First-principles data

| formula | space group | system | theory | mean nearest-neighbour (NN) spacing [Å] | slab thickness between the outermost nuclei [Å] | minimum distance between any two atoms [Å] |
|---|---|---|---|---|---|---|
| Y2ZrCo2 | Immm | (100) surface, 7.5 Å film | r2SCAN meta-GGA | 2.530 | 5.743 | 2.156 |